compound, space group, method, E_form [eV/atom]
Zr3KAsS4, Pmma, r²SCAN+rVV10, -1.7